At the DFT (r2SCAN) level, monoclinic Ca₂LaNi₄Ga₂ [#12] shows an absorption of a small sphere in water (400 to 700 nm) of 21 μm²/μm³ and an absorption of a small sphere in water (700 to 1350 nm) of 6.2 μm²/μm³.

According to DFT (r2SCAN), LaMg3Ni2 [C2/m] has an absorption of a small sphere in water (400 to 700 nm) of 17 μm²/μm³ and an absorption of a small sphere in water (700 to 1350 nm) of 5.3 μm²/μm³.

At the DFT (r2SCAN) level, CaFe4As3 [Pnma] shows an absorption of a small sphere in water (400 to 700 nm) of 19 μm²/μm³ and an absorption of a small sphere in water (700 to 1350 nm) of 5.7 μm²/μm³.

At the DFT (r2SCAN) level, orthorhombic CaPdGa₃ [#63] shows an absorption of a small sphere in water (400 to 700 nm) of 17 μm²/μm³ and an absorption of a small sphere in water (700 to 1350 nm) of 4.8 μm²/μm³.